Simulation summary

Compound & Space group & System & Theory & Remark & Result & measured \\
\hline
Sc4CSeS2 & P2/m & - & HISS & - & calculated bandgap energy 0.00 eV & - \\
Ti3Zn2Al & P4/mmm & - & HSE06 & doubtful: it includes the strain energy of another functional's geometry & formation energy -0.25 eV atom⁻¹ & - \\
Ca2NiPtN & P4/mmm & - & PBEsol & - & single-crystal elastic constant C33 323.6 GPa; single-crystal elastic constant C44 36.29 GPa; intraband plasma frequency ω_p (isotropic average) 3.638 eV; ħω_p,ab 1.507 eV; unscreened plasma frequency along c 5.929 eV; directionally averaged resistivity–mean free path product 18.75 10⁻¹⁶ Ω m² & - \\
K2ZnCdSTe2 & Cm & - & r²SCAN & - & atomic volume 31.7 A^3/atom & - \\
BaSrCaFeO6 & F-43m & - & r²SCAN & - & formation energy -2.37 eV atom⁻¹ & - \\
Mg4LaGa3 & P4/mmm & - & r²SCAN & - & formation energy -0.39 eV atom⁻¹ & - \\
zincblende aluminium nitride & - & under an applied pressure of 1.5 GPa & PBEsol & - & lattice thermal conductivity at 300 K, averaged over x, y and z 296.5 W/(m K); mean κ_lat of the monoisotopic crystal at T = 300 K 297.1 W/(m K) & AlN (wurtzite, P63mc) at ambient pressure: thermal conductivity 180 W/(m K) (ceramic) \\
VPt5 & Cmmm & - & SevenNet-0 (machine-learned potential) & - & isotropic shear modulus μ (Hill approximation) 48.17 GPa; VRH Young's modulus 135.0 GPa; ν (Hill average) 0.401; longitudinal sound velocity v_l (polycrystalline) 3.969 km s⁻¹; aggregate shear-wave velocity V_S 1.611 km s⁻¹; θ_D^el 218.7 K & - \\
monoclinic BaCO3 & P21/m & - & PBEsol+D3(BJ) & - & calculated smallest direct gap 4.579 eV & - \\
ordered GeS0.5Se1.5 & Pm & - & r2SCAN+D3(BJ) & - & lowest q = 0 optical phonon frequency ν_opt (minus sign if imaginary) 89.18 1/cm & - \\
Na5CuSbAs & R3m & - & PET-MAD-S 1.6 (machine-learned potential) & - & formation energy -0.47 eV atom⁻¹ & - \\
K3As & P63/mmc & - & PBEsol & - & compression modulus 14 GPa & - \\
CdTi2Mo & P4/mmm & - & PET-OMat-S (machine-learned potential) & without LO-TO splitting & highest phonon wavenumber at q = 0 (without LO–TO splitting) 277 1/cm & - \\
Zn2AuCu & P4/mmm & same cell size and shape as Pt2AuCu & r²SCAN & - & calculated bandgap energy 0.00 eV & - \\
FeCuN & P4/nmm & under an applied pressure of 12 GPa & r2SCAN-L & - & magnetic moment 0.67 Bohr magnetons per atom & - \\
RbLiF2 & Cmcm & - & HSE06 & without LO-TO splitting & highest phonon wavenumber at q = 0 (without LO–TO splitting) 509 1/cm & - \\
MgZrAg & P6_3/mmc & - & HSE06 & without LO-TO splitting & highest phonon wavenumber at q = 0 (without LO–TO splitting) 259 1/cm & - \\
GaAl3As4 & P-43m & -1.5% biaxial strain in the (001) plane & r²SCAN & - & lowest q = 0 optical phonon frequency ν_opt (minus sign if imaginary) 84.02 1/cm; lattice thermal conductivity at 300 K, averaged over x, y and z 50.62 W/(m K); κ_lat ⊥ c at 300 K 49.45 W/(m K); κ_L along the c axis at 300 K 52.94 W/(m K); mean κ_lat of the monoisotopic crystal at T = 300 K 51.36 W/(m K) & - \\
ferric niobate (FeNbO4) & Cmmm & - & mBEEF & not the ground state & formation energy -2.34 eV atom⁻¹ & - \\
Cd2Mg2S3Se & Pmm2 & at 3 GPa & r2SCAN+D4 & - & static dielectric constant κ 7.2 & - \\
Mg4SnSe5 & Immm & - & r2SCAN+rVV10 & - & directionally averaged hole effective mass (harmonic mean) 0.215 m0 & - \\
ordered BaZn0.5Cd0.5 & P4/mmm & - & vdW-DF2 & - & DOS near E_F (about ±0.2 eV) 0.711 states/eV per atom; mean Fermi speed 5.850 10⁵ m/s; intraband plasma frequency ω_p (isotropic average) 4.543 eV; ħω_p,ab 4.513 eV; unscreened plasma frequency along c 4.603 eV; product of resistivity and electron mean free path in the ab plane 16.79 10⁻¹⁶ Ω m² & - \\
Pt8AgAu & P2/m & - & HSE06 & - & formation energy 0.00 eV atom⁻¹ & - \\
As3BN4 & P-43m & - & rev-vdW-DF2 & - & formation energy 0.65 eV atom⁻¹ & - \\
cuprous tetrachloroaluminate (CuAlCl4) & I-4 & - & HSE06 & - & frequency of the highest optical mode at Γ in the computed cell 503.7 1/cm & - \\
Fe2Ga3 & P-3m1 & - & r²SCAN & - & DOS near E_F (about ±0.2 eV) 0.293 states/eV per atom; spin polarization near the Fermi level -24.36 %; maximum site-projected spin moment 2.474 Bohr magnetons & - \\
NaGaAs & C2/m & -3% biaxial strain in the (001) plane, other dimensions held & HSE06 & - & calculated smallest direct gap 1.274 eV; strain energy per atom 13.95 meV atom⁻¹; mean in-plane stress σ_∥ (positive = tensile) -3.417 GPa & - \\
Sr2LuBiO6 & Fm-3m & - & OFR2 & doubtful & directionally averaged hole effective mass (harmonic mean) 0.920 m0 & - \\
Ag4Pt2GaGe & P-6m2 & same cell size and shape as Mg4Pt2GaGe & HSE06 & - & calculated bandgap energy 0.00 eV & - \\
LaAuPb & P6_3mc & - & HSE06 & without LO-TO splitting & highest phonon wavenumber at q = 0 (without LO–TO splitting) 141 1/cm & - \\
PdSe2 & P21/c & +2% biaxial strain in the (001) plane, other dimensions held & rVV10 & - & average nearest-neighbor distance ⟨d_NN⟩ 2.490 Å; shortest bond length from Pd to its first coordination sphere 2.524 Å; d_max from Pd to its first coordination shell 2.543 Å & - \\
SiSSe & Ima2 & at 6 GPa & DD-r2SCANH & - & calculated bandgap energy 3.12 eV & - \\